{"formula": "EuPt2Si2", "sg": "Fmmm", "xc": "HSE", "density of states within about 0.4 eV of the Fermi energy [states/eV per atom]": 0.394, "maximum local spin moment [μ_B]": 6.892}